Crystal	Symmetry	Case	Functional	Remark	Result
bare (110)-oriented tantalum surface	-	B atom (in BH2; bonded to 2 H, and to 4 Ta of the surface) of the adsorbed product of the step BH3 → BH2* + H*, surface coverage 0.81 nm⁻²	r2SCAN ΔSCF on r2SCAN+rVV10 geometries	its lab check passed, but had no case like this; the product may have lower forms	B 1s core-level binding energy relative to EF (calibrated against one experimental peak) 187.62 eV
substitutional carbon (C_O) near the interface in an amorphous Al2O3-on-In3GaZn2O8 stack, both layers amorphous	-	a-In3GaZn2O8 side of interface 1, d = 5.3 Å	HISS	one site in one model; one charge is only metastable; includes a wider rearrangement of the stack; an unsure charge correction; the same calculation in HSE06 missed its lab check	Et − Ev (+6/+5), a-In3GaZn2O8 5.90 eV
MgO	Fm-3m	Na on Mg's site next to Na on Mg's site, charge 0, spin 1, about D2h symmetry, nucleus: O with 4 Mg at 2.05 to 2.19 Å and 2 Na at 2.30 Å, with the most spin, mean of 2 alike	r2SCAN on HSE06 geometries	HSE06, which gave the structure, may spread the hole too far; in a test radical the isotropic part was over 25% off the all-electron value	isotropic ¹⁷O hyperfine constant A_iso -28.2 MHz; axial component of the ¹⁷O hyperfine tensor, (A∥ − A_iso)/2 -38.9 MHz
amorphous In-Ga-O with In:Ga = 3:1	-	O atom (bonded to 4 In; 3.13 Å from the defect) at an O vacancy holding one H (charge +1; as H on metal; the missing O was bonded to 3 In and 1 Ga; nearest metals In at 2.0 Å, In at 2.4 Å, Ga at 2.5 Å, In at 2.6 Å and In at 2.8 Å)	LAK on r2SCAN geometries	such values missed their lab check; a learned potential made the glass; includes a lasting rearrangement of the glass; the sign means little, as η is near 1	¹⁷O QCC (C_Q) -1.85 MHz
cubic indium arsenide	F-43m, No. 216	under equibiaxial tensile strain in the (110) plane, relaxed along the normal	DFT-r2SCAN	-	E_strain at 0.8% biaxial strain 1.3 meV/atom; E_strain at 2% biaxial strain 7.9 meV/atom; E_strain at 4% biaxial strain 30.8 meV/atom; E_strain at 6% biaxial strain 67.3 meV/atom; E_strain at 8% biaxial strain 115.4 meV/atom; E_strain at 10% biaxial strain 173.1 meV/atom
Al-terminated θ-CuAl2(001)/N-terminated TaN(0001) (WC type) coincidence interface with Mn on the Cu site	-	1 solute per 1.08 nm², 3:15 surface unit cell match, twist angle 15°, TaN strain 0.1% and -3.7%	DFT-r2SCAN	not checked against measurements; an idealized interface, with no sites tried inside the TaN	E_seg,min (from a substitutional site in bulk CuAl2, negative if bound) -0.42 eV
a-In–Ga–Zn–O with cation ratio In:Ga:Zn = 4:1:1	-	In atom (bonded to 5 O; 3.11 Å from the defect) at an O vacancy holding two H (charge +2; as one H on metal and a hydroxyl; the missing O was bonded to 3 In; nearest metals In at 2.1 Å, In at 2.1 Å, In at 2.2 Å, In at 3.0 Å and In at 3.5 Å)	LAK on r2SCAN geometries	such values missed their lab check, which had only other elements; a learned potential made the glass; the structure isn't a minimum in HSE06	¹¹⁵In quadrupolar coupling constant C_Q -268 MHz
Ru(0001) with no preadsorbed species	-	band of the in-plane vibration of H bonded to three Ru (2 modes per cell) at the reacting site before the step Cl* + H* → HCl (earlier: HCl dissociates at a bond to H), 1.0 nm² supercell	rev-vdW-DF2	not checked against measurements	integrated IR absorption intensity per cell, polarised along the surface normal 0.0 km/mol
zinc-blende GaAs	F-43m	Si on As's site next to a vacancy of As, charge 0, C1 symmetry, local vibrational mode: the highest of 3	HSE06 at r2SCAN's lattice	-	harmonic vibrational frequency (64-site supercell, single k-point) 414 1/cm
gaseous Mo(NtBu)2Cl2	-	name: bis(tert-butylimido)dichloromolybdenum	G0W0@ωB97X-D3(BJ)//ωB97X-D3(BJ)	not checked against measurements	binding energy of occupied level 7 counted down from the HOMO, degenerate levels counted once 12.0 eV; binding energy of occupied level 8 counted down from the HOMO, degenerate levels counted once 12.1 eV; binding energy of occupied level 9 counted down from the HOMO, degenerate levels counted once 12.4 eV; binding energy of occupied level 10 counted down from the HOMO, degenerate levels counted once 12.8 eV; binding energy of occupied level 11 counted down from the HOMO, degenerate levels counted once 12.9 eV; binding energy of occupied level 12 counted down from the HOMO, degenerate levels counted once 13.4 eV
cubic tantalum carbide	Fm-3m, No. 225	freestanding (100) thin film (t = 0.67 nm), 3-atomic-layer-thick film	PBEsol on rescaled r2SCAN geometries	not checked against measurements	excess energy with respect to bulk at 0 K 0.372 eV per atom; excess energy per unit nominal surface area at 0 K 1.81 J/m^2
cubic gold	Fm-3m, No. 225	antimony impurity atoms dissolved	RPBE on r2SCAN geometries	the same calculation in r2SCAN missed its lab check on differences between solutes	activation energy for vacancy-mediated diffusion at equilibrium, referenced to the most stable site 0.64 eV
Ge on Si's site near the interface of SiO2 on Si0.75Ge0.25(110) strained to Si	-	1.1 Å into the amorphous SiO2 from interface 1, at a site bonded to 4 O	HISS	one site in one model; shallow levels aren't counted	q (E_VBM ≤ EF ≤ E_CBM, Si0.75Ge0.25) 0.00 e
Ru(0001)/w-AlN(0001)/Ru(0001) junction in short circuit	-	8 cation planes thick, hcp Ru strained to fit the film, abrupt single-domain model, with 2/3 N added for each outermost cation at its top interface, at the top electrode	r2SCAN+rVV10	this method missed its lab check; includes any change in the interface's bonding	n-type SBH difference between polarization states (away from minus toward the electrode) -1.18 eV; λ_eff -0.038 Å
shorted metal-ferroelectric-metal structure of Pca2_1 Hf0.5Zr0.5O2(001) with Mo(110) as top and bottom electrodes	-	8 cation planes thick, ordered alloy, bcc Mo strained to fit the film, single domain, polarization counted from cubic fluorite, with Si in place of all the outermost cations at its top interface, polarized away from the top interface	PBEsol on r2SCAN+rVV10 geometries	the same calculation in HSE06 missed its lab check	φBn at the interface where P points from the electrode into the film 1.44 eV
the gas-phase ion-pair formation e⁻ + Si(nPr)(OMe)3 → Si(nPr)(OMe)2⁺ + OCH3⁻ + e⁻	-	-	CCSD(T)//ωB97X-D3(BJ)	not checked against measurements	minimum energy thermochemically required for the reaction at 0 K 9.55 eV
a-Si3N4 surface at coverages of 4.3 nm⁻² for NH2 and 4.3 nm⁻² for NH	-	C atom (in a molecule with no bond to the surface; bonded to H, 2 C and Ru; one of 8 alike) of intact adsorbed Ru(EtCp)2, surface coverage 0.86 nm⁻²	HSE06 ΔSCF on r2SCAN+rVV10 geometries	not checked against measurements; one small patch, and a learned potential made the glass; the surface is metastable, as it has a lower form	core-level C 1s binding-energy shift (relative to C bonded to H, 2 C and Ru in gaseous Ru(EtCp)2, a mean over 8 such atoms) -0.90 eV
cubic OsAl	Pm-3m, No. 221	In substitutional on Os	RPBE on r2SCAN geometries	not checked against measurements	In impurity formation energy, referenced to bulk In and bulk Os 1.34 eV
aqueous cleavage of the B-O bond of [BF3-OSiH3]⁻ (a cluster model of borosilicate glass) by water (helped by H3PO4)	-	3 additional explicit water molecules, 1 M etchant, direct pathway without adduct formation	LC-ωPBE-D3(BJ)/SMD//B3LYP-D4	this method missed its lab check	ΔGRC relative to isolated reactants (T = 25 °C) 13.5 kJ mol⁻¹; relative free energy of the transition state with respect to the separated reactants, one B-O bond forms, another B-O bond breaks and H transfers, 25 °C 138.1 kJ mol⁻¹; relative Gibbs energy of the post-reaction complex (25 °C, separated reactants as zero) 22.5 kJ mol⁻¹
cubic ordered Ga0.25Al0.75P	P-43m, No. 215	Pt interstitial, ordered alloy, elemental reference states for all atomic chemical potentials	r2SCAN with HSE06 band edges	a lower state may be missing; not checked against measurements	formation energy with the Fermi level at midgap 1.49 eV; favoured charge state with the Fermi energy at the middle of the band gap 0.00 e
surface reaction Rh(CH2CHCH2)(CO)2(ads) + O(ads) → Rh(CO)2(ads) + CH2CHCH2O(ads) on Rh(111)	-	-	harmonic transition-state theory on r2SCAN+rVV10//rev-vdW-DF2	the same calculation in rev-vdW-DF2 missed its lab check on barriers; a ligand is bound by another atom than usual; the saddle is only one stage's, and another may be higher; DFT didn't follow the whole path; the slab's lower magnetic state isn't used	log10 kb (s⁻¹ per site, unit coverages) at 300 °C 3.3
wurtzite AlN	P63mc	Ca on Al's site next to Ti on Al's site, charge -1, spin 1/2, about Cs symmetry, nucleus: Ca with 5 N at 2.18 to 2.93 Å, part of the defect, 3.11 Å from the atom with the most spin	r2SCAN on HSE06 geometries	-	CQ(⁴³Ca) -2.02 MHz; spin density integrated over the atom's Voronoi cell 0.004 electrons
SiO2 (amorphous) on MoS2 (monolayer)	-	O vacancy (charge +2; 2.7 Å into the amorphous SiO2 from the interface; nearest its centre are Si at 2.3 Å, O at 2.4 Å and O at 2.6 Å) in a stack	PBEsol on HSE06+D3(BJ) geometries	atoms' shifts narrowly missed their lab check; one small model of the interface; atoms move off their sites; not converged with the cell's size	initial-state Si 2p XPS shift produced by the defect at a single atomic site 2.3 Å from its center 1.96 eV; initial-state O 1s XPS shift produced by the defect at a single atomic site 2.4 Å from its center 1.81 eV; initial-state O 1s XPS shift produced by the defect at a single atomic site 2.6 Å from its center 1.83 eV; defect-induced O 1s core-level binding energy shift (initial-state approximation, single atom at 2.9 Å from the defect centre, lower-valued of 2 groups there) 1.04 eV; defect-induced O 1s core-level binding energy shift (initial-state approximation, single atom at 2.9 Å from the defect centre, higher-valued of 2 groups there) 1.51 eV; initial-state O 1s XPS shift produced by the defect at a single atomic site 3.0 Å from its center 1.92 eV
fluorinated anatase TiO2(101), with 10.3 F per nm²	-	reaction Ti* + NH3(g) → Ti(NH3)* at a top Ti atom (originally bonded to 4 O and 2 F), 1.16 nm² cell	RPBE//r2SCAN+rVV10	not checked against measurements	reaction energy of the ligand's uptake -0.10 eV